Simulation summary

With r²SCAN + SOC, we obtain for low-temperature CrI₃ an orbital moments (spins along c, I) of 0.021 μB and an orbital moments (spins along a, I) of 0.021 μB.
With r²SCAN + SOC, we obtain for FeCo₂Ge₂ (Pmma, No. 51) an orbital moments (spins along b, Fe) of 0.059 μB and an orbital moments (spins along c, Fe) of 0.056 μB.
Calculations on AgMnCl₃ (R3̄, No. 148) with r²SCAN + SOC yield an orbital moments (spins along c, Mn) of 0.004 μB and an orbital moments (spins along a, Mn) of 0.004 μB.
Calculations on W₂Mn₃Si (P6₃/mmc, No. 194) with r²SCAN + SOC yield an orbital moments (spins along c, W) of 0.016 μB, an orbital moments (spins along c, Mn) of 0.027 μB and an orbital moments (spins along a, Mn) of 0.044 μB.
With r²SCAN + SOC, we obtain for FePd9Ag2 (P4/mmm) an orbital moments (spins along a, Fe) of 0.063 μB.
With r²SCAN + SOC, we obtain for Tl₃MnCl₅ (I4/mcm, No. 140) an orbital moments (spins along c, Mn) of 0.005 μB and an orbital moments (spins along a, Mn) of 0.006 μB.
With r²SCAN + SOC, we obtain for NiIrB (Fdd2, No. 43) an orbital moments (spins along c, Ir) of 0.012 μB, an orbital moments (spins along b, Ni) of 0.018 μB and an orbital moments (spins along b, Ir) of 0.013 μB.
Calculations on VCr2Rh9 (P4/mmm) with r²SCAN + SOC yield an orbital moments (spins along c, Cr) of 0.006 μB and an orbital moments (spins along a, Cr) of 0.007 μB.
Calculations on Ti₅Pd₆Sn (Immm, No. 71) with r²SCAN + SOC yield an orbital moments (spins along b, Sn) of -0.001 μB and an orbital moments (spins along c, Sn) of -0.002 μB.
Calculations on Sr₂MnGaO₅ (Fmmm, No. 69) with r²SCAN + SOC yield an orbital moments (spins along b, Mn) of -0.002 μB.
Calculations on BaMnZnP (P4/nmm, No. 129) with r²SCAN + SOC yield an orbital moments (spins along c, Mn) of 0.008 μB and an orbital moments (spins along a, Mn) of 0.012 μB.
Calculations on Cu₁₀Mn₂Sb₄S₁₃ (I4̄2m, No. 121) with r²SCAN + SOC yield an orbital moments (spins along c, Mn) of 0.004 μB and an orbital moments (spins along a, Mn) of 0.007 μB.
With r²SCAN + SOC, we obtain for ZrTi₂Fe (P4/mmm, No. 123) an orbital moments (spins along c, Fe) of 0.025 μB, an orbital moments (spins along a, Ti) of -0.016 μB and an orbital moments (spins along a, Fe) of 0.030 μB.
Calculations on Tl₂SrCrCl₆ (P1̄, No. 2) with r²SCAN + SOC yield an orbital moments (spins along [−0.18 1 0.08], Cr) of -0.009 μB.
With r²SCAN + SOC, we obtain for Y3ZrCo8 (R3m) an orbital moments (spins along c, Zr) of -0.024 μB and an orbital moments (spins along a, Zr) of -0.025 μB.
With r²SCAN + SOC, we obtain for Li3MnFeO6 (C2) an orbital moments (spins along [0.20 0 1], Mn) of -0.014 μB, an orbital moments (spins along [0.20 0 1], Fe) of 0.007 μB, an orbital moments (spins along [1 0 0.12], Mn) of -0.013 μB and an orbital moments (spins along [1 0 0.12], Fe) of 0.006 μB.
With r²SCAN + SOC, we obtain for Ni₂Pd₄Zn (C2/m, No. 12) an orbital moments (spins along [1 0 −0.23], Ni) of 0.088 μB.
With r²SCAN + SOC, we obtain for Sr₂PtN₂ (I4/mmm, No. 139) an orbital moments (spins along c, Pt) of 0.068 μB, an orbital moments (spins along c, N) of -0.033 μB, an orbital moments (spins along [1 −1 0], Pt) of 0.150 μB and an orbital moments (spins along [1 −1 0], N) of 0.021 μB.
With r²SCAN + SOC, we obtain for NH4MnAs3S6 (R3) an orbital moments (spins along [1 0.44 0.23], Mn) of 0.005 μB and an orbital moments (spins along [0.08 1 0.01], Mn) of 0.005 μB.
With r²SCAN + SOC, we obtain for NbCoCuAl (F-43m) an orbital moments (spins along [1 −1 1], Nb) of -0.012 μB, an orbital moments (spins along [1 −1 1], Co) of 0.039 μB and an orbital moments (spins along [110], Co) of 0.045 μB.
Calculations on Ta₂CrRu₅B₂ (P4/mbm, No. 127) with r²SCAN + SOC yield an orbital moments (spins along c, Cr) of -0.016 μB.
With r²SCAN + SOC, we obtain for MnPd4PtP (P4/mmm) an orbital moments (spins along c, Mn) of 0.021 μB, an orbital moments (spins along c, Pt) of 0.010 μB, an orbital moments (spins along a, Mn) of 0.019 μB and an orbital moments (spins along a, Pt) of 0.017 μB.
With r²SCAN + SOC, we obtain for Ta₂Co₃Zn₂ (R3̄m, No. 166) an orbital moments (spins along c, Ta) of 0.019 μB and an orbital moments (spins along a, Ta) of 0.008 μB.
With r²SCAN + SOC, we obtain for ScCo3B2 (P6/mmm) an orbital moments (spins along c, Sc) of -0.001 μB, an orbital moments (spins along c, Co) of 0.018 μB and an orbital moments (spins along [120], Sc) of -0.002 μB.
With r²SCAN + SOC, we obtain for NiRu (Pmmn) an orbital moments (spins along c, Ni) of 0.028 μB, an orbital moments (spins along c, Ru) of 0.008 μB, an orbital moments (spins along a, Ni) of 0.022 μB and an orbital moments (spins along a, Ru) of 0.004 μB.
Calculations on L21 Ru₂MnGe with r²SCAN + SOC yield an orbital moments (spins along [1 1 −1], Mn) of 0.034 μB and an orbital moments (spins along [1 −1 0], Mn) of 0.032 μB.
With r²SCAN + SOC, we obtain for TiMnRuIr (F-43m) an orbital moments (spins along [110], Ru) of 0.001 μB and an orbital moments (spins along [110], Ir) of 0.018 μB.
With r²SCAN + SOC, we obtain for Mg₂CoZn (Imm2, No. 44) an orbital moments (spins along [−0.48 1 0], Co) of 0.074 μB.
Calculations on NbCoRhPd (Pmmm, No. 47) with r²SCAN + SOC yield an orbital moments (spins along c, Nb) of 0.000 μB and an orbital moments (spins along c, Co) of 0.061 μB.
Calculations on V₆WRu₅ (Cmmm, No. 65) with r²SCAN + SOC yield an orbital moments (spins along a, W) of -0.007 μB and an orbital moments (spins along b, W) of -0.007 μB.
Calculations on Au₂MnIn (P2/m, No. 10) with r²SCAN + SOC yield an orbital moments (spins along [1 0 −0.11], Au) of 0.019 μB, an orbital moments (spins along [1 0 −0.11], Mn) of -0.008 μB, an orbital moments (spins along [1 0 −0.11], In) of -0.003 μB, an orbital moments (spins along b, Au) of 0.019 μB, an orbital moments (spins along b, Mn) of -0.009 μB and an orbital moments (spins along b, In) of -0.003 μB.
Calculations on Fr₂OsCl₆ (Fm3̄m, No. 225) with r²SCAN + SOC yield an orbital moments (spins along [1 −1 −1], Os) of 0.003 μB, an orbital moments (spins along [1 −1 −1], Cl) of 0.011 μB, an orbital moments (spins along [110], Os) of 0.285 μB and an orbital moments (spins along [110], Cl) of 0.022 μB.